Simulation summary

[r²SCAN+rVV10] dimer-reconstructed Si(100)-(2×1) surface with each dimer atom capped by one F, etch step F2(g) → F (on a further Si and a further Si) + F (on its neighbour Si), with the surface's Si-Si parted (the first reaction of F2 near the Si-Si dimer bond of (*Si)2(*SiF)SiF), surface area of 1.18 nm² per cell (remark: not checked against measurements): pre-reaction adsorption energy, negative for a bound state = -0.19 eV, reaction energy from the separated reactants to the product = -6.77 eV
[RPBE//r²SCAN+rVV10] amorphous SiO2 slab carrying 4.1 F atoms per nm² of surface, etch step (*O)2SiF2 + FNO(g) → (*O)SiF3 + *ONO (FNO breaking the Si-O back bond), reacting Si: initial d(Si-F) = 1.56, 1.58 Å, d(Si-O) = 1.60, 1.61 Å, 1.61 Å bond broken, 1.45 nm² supercell (remark: not checked against measurements; one patch of a glass that a learned potential made; one site of one small amorphous model; the surface is metastable, as it has a lower form): pre-reaction adsorption energy (negative = favorable) = 0.16 eV, reaction energy from separated reactants to product = 0.47 eV, ΔEr for the best of the sites examined (separated reactants to product) = 0.25 eV